formula	case	theory	deformation energy of the surface [eV]	deformation energy of the adsorbate [eV]	interaction energy of the deformed adsorbate and surface [eV]	nonlocal dispersion term of the adsorption energy [eV]	zero-point energy change on adsorption [eV]	highest harmonic wavenumber of the adsorbate [cm-1]
adsorbed NF2 on hydroxylated alpha-Al2O3(0001), 15.3 bridging OH/nm²	molecularly adsorbed at 0.73 per nm²	r2SCAN+rVV10	0.00	0.00	-0.25	-0.13	0.02	1080